{"compound": "chlorargyrite (silver chloride)", "system": "+1.6% [111] uniaxial strain", "method": "DFT (PBEsol)", "static dielectric constant ε0": 12.5, "expt.": "unstrained AgCl (Fm-3m): static permittivity 11.2 (298 K, at 1 MHz)"}
{"compound": "tetragonal silicon disulfide", "system": "biaxial ε∥ = -0.8%, (001) plane", "method": "MS-PBEl", "energy relative to the unstrained structure [meV/atom]": 0.338, "average in-plane stress (tensile positive) [GPa]": -0.232}
{"compound": "BaPt2Cd", "space_group": "R-3m, No. 166", "method": "hybrid DFT (HSE06)", "calculated bandgap energy [eV]": 0.00}
{"compound": "CaHgBr2", "space_group": "R-3m, No. 166", "method": "DFT (PBEsol)", "calculated bandgap energy [eV]": 3.16}
{"compound": "YNbAl4", "space_group": "F-43m", "method": "PBEsol+DMFT", "largest persistent d-electron local moment in the paramagnet [Bohr magnetons]": 0.103, "maximum instantaneous local moment of a d shell [Bohr magnetons]": 1.759}
{"compound": "Ti3Pt4", "space_group": "I4/mmm, No. 139", "method": "DFT (r2SCAN)", "cell volume per atom [A^3/atom]": 15.9}
{"compound": "lithium hexafluorotitanate", "space_group": "P-31m, No. 162", "system": "+1.12% shear deformation between [0001] and [1-100]", "method": "hybrid DFT (HSE06)", "calculated minimum direct band gap [eV]": 6.979}
{"compound": "Ag2Sn", "space_group": "C2/c", "method": "HISS", "mean density of states in a window of roughly ±0.2 eV centred on EF [states/eV per atom]": 0.231}